Cl2Pb, nanosheet; r²SCAN; E_vac − E_VBM 7.6 eV
B4N3P (space group Cm); GFN1-xTB (tight binding); average volume per atom 7 A^3/atom